r²SCAN on r²SCAN+rVV10 geometries predicts that a C atom (in a molecule with no bond to the surface; bonded to 3 C and Pt) of intact adsorbed Pt(MeCp)Me3 on hydroxylated (0001) surface of α-Al₂O₃ with a bridging OH density of 15.3 nm⁻² (θ = 0.73 nm⁻²) has a Bader charge of C (ground state) of -0.11 e, a Bader charge of C (with the core hole, counting its charge) of -1.20 e and an adsorbate's gain of Bader electrons with the core hole (which overstates the charge transfer) of 0.06. r²SCAN on r²SCAN+rVV10 geometries gives a C atom (in a molecule with no bond to the surface; bonded to 2 H, N and C; one of 8 alike) of intact adsorbed Hf(NEt2)4 on α-cristobalite SiO₂(101) slab terminated by 2.4 Me3SiO and 2.4 OH groups per nm² of surface (θ = 0.61 nm⁻²) (remark: one of several forms of this termination) a Bader charge of C (ground state) of 0.41 e, a Bader charge of C (with the core hole, counting its charge) of -0.73 e, an adsorbate's gain of Bader electrons with the core hole (which overstates the charge transfer) of 0.05 and a range of the initial-state C 1s shifts over the like atoms (highest less lowest) of 0.35 eV. DFT-r2SCAN gives the (C_N–Sc_Al) defect complex in AlN (charge +3, atom: C with 1 N at 1.39 Å, 2 Al at 1.99 to 2.00 Å and 1 Sc at 2.38 Å, part of the defect) a Bader charge of C (ground state) of -0.65 e. r²SCAN on r²SCAN+rVV10 geometries predicts that a C atom (bonded to 3 H and Al; one of 2 alike) of intact adsorbed AlHMe2 on (0001) surface of ruthenium with every fcc hollow occupied by one hydrogen atom (θ = 0.99 nm⁻²) (remark: a bond of the surface opens) has a Bader charge of C (ground state) of -0.71 e, a Bader charge of C (with the core hole, counting its charge) of -1.35 e and an adsorbate's gain of Bader electrons with the core hole (which overstates the charge transfer) of 0.37. r²SCAN on r²SCAN+rVV10 geometries predicts that a C atom (bonded to H, N and C; one of 2 alike) of intact adsorbed pyridine on hydroxylated (0001) surface of hexagonal La₂O₃ with 10.0 OH groups per nm² (θ = 0.83 nm⁻²) (remark: one of several forms of this termination; the surface is metastable, as it has a lower form; a little less sure, as it converged slowly) has a Bader charge of C (with the core hole, counting its charge) of -0.71 e and an adsorbate's gain of Bader electrons with the core hole (which overstates the charge transfer) of 0.13. r²SCAN on r²SCAN+rVV10 geometries predicts that a C atom (bonded to 3 H and C; C-C 1.53 Å) of intact adsorbed tBuNH2 on O-covered Ir(111) (0.25 ML, fcc sites, 2×2) (θ = 0.98 nm⁻²) (remark: the hole is probably overscreened in this small cell) has a Bader charge of C (with the core hole, counting its charge) of -1.12 e and an adsorbate's gain of Bader electrons with the core hole (which overstates the charge transfer) of 0.30. r²SCAN on r²SCAN+rVV10 geometries gives a C atom (in C2H6GaO; bonded to 3 H and C) of the adsorbed product of the step O-GaEt2* + H2O → O-GaEt(OH)* + C2H6 (earlier: GaEt3 binds at O-H and loses Et as C2H6) on hydroxylated monoclinic HfO2(-111), with 2.3 terminal OH and 2.3 bridging OH per nm² (coverage 0.76 per nm²) (remark: the product may have lower forms) a Bader charge of C (ground state) of 0.06 e, a Bader charge of C (with the core hole, counting its charge) of -1.07 e and an adsorbate's gain of Bader electrons with the core hole (which overstates the charge transfer) of 0.12.